Calculated properties

formula & symmetry & system & functional & remark & result \\
\hline
alpha-LiBi(110) surface & - & 11.8 Å film & rSCAN & doubtful & density of states within about 0.2 eV of the Fermi energy 0.308 states/eV per atom \\
ScAlO₃ & #161 & - & PBE0 & - & calculated E_gap 7.46 eV \\
NiCu₅(010) surface & #65 & 21.2 Å film & DFT (PBEsol) & - & average distance from each atom to its closest neighbor 2.484 Å; film thickness (nucleus to nucleus) 19.42 Å; shortest interatomic contact 2.452 Å \\
Mo2S3Se & P21/m & - & rev-vdW-DF2 & doubtful & electron effective mass 0.60 m0 \\